Calculated properties

Formula  Symmetry  measured  Theory  Result
SrZnCr2O8  No. 148  -  r²SCAN shifted to the HSE06 gap  ordinary-ray index of refraction at a wavelength of 589 nm 2.28; n_c(589 nm) 2.22
LiMnGeO4  Imma  -  r²SCAN+U shifted to the HSE06 gap  n_a(589 nm) 2.00; refractive index at 589 nm for light polarized along b 2.08; n_c(589 nm) 1.91
BiAuS2  No. 6  -  r²SCAN shifted to the HSE06 gap+SOC  refractive index at 589 nm at 24° to the c axis 3.55; refractive index n at 35° from [100] (λ = 589 nm) 4.06; refractive index at 589 nm for light polarized along b 4.19
TlPbYBr6  No. 163  -  r²SCAN shifted to the HSE06 gap+SOC  ordinary-ray index of refraction at a wavelength of 589 nm 2.14; n_c(589 nm) 2.08
SrPbTi2O6  No. 38  Pb0.5Sr0.5TiO3 (alloy): refractive index = 2.27 (film, at 532 nm)  r²SCAN shifted to the HSE06 gap  n_a(589 nm) 2.41; refractive index at 589 nm for light polarized along b 2.42; n_c(589 nm) 2.38
KTlMnBr4  No. 11  -  r²SCAN+U+rVV10 shifted to the HSE06 gap  refractive index at 589 nm for light polarized along b 1.89; RI at 589 nm (almost normal to the bc plane) 1.92; refractive index at 589 nm at 7° to the c axis 1.95
K2Cd(SeO4)2·2H2O  No. 2  -  r²SCAN shifted to the HSE06 gap  n (λ = 589 nm, E at 16° to b) 1.63; refractive index at 589 nm at 29° to the c axis 1.64; refractive index n at 30° from [100] (λ = 589 nm) 1.65
Li3Ni3FeO8  No. 2  -  r²SCAN+U shifted to the HSE06 gap  refractive index approximately perpendicular to (001) at a wavelength of 589 nm 2.37; refractive index n at 39° from [100] (λ = 589 nm) 2.84; n (λ = 589 nm, E at 11° to b) 2.90
K2(PF6)Br  No. 12  -  r²SCAN shifted to the HSE06 gap  refractive index approximately perpendicular to (001) at a wavelength of 589 nm 1.46; refractive index n at 9° from [100] (λ = 589 nm) 1.48; refractive index at 589 nm for light polarized along b 1.48
V2AtBr5  No. 5  -  r²SCAN+U+rVV10 shifted to the HSE06 gap  n (λ = 589 nm, E at 10° to b) 2.02; refractive index n at 24° from [100] (λ = 589 nm) 2.28; refractive index at 589 nm at 24° to the c axis 2.77
LaSbO4  No. 15  -  r²SCAN shifted to the HSE06 gap  refractive index at 589 nm for light polarized along b 1.98; refractive index approximately perpendicular to (001) at a wavelength of 589 nm 1.98; refractive index n at 8° from [100] (λ = 589 nm) 2.02
Ca2CmTaO6  No. 7  -  r²SCAN shifted to the HSE06 gap  refractive index at 589 nm at 17° to the c axis 2.00; refractive index at 589 nm for light polarized along b 2.04; refractive index n at 17° from [100] (λ = 589 nm) 2.04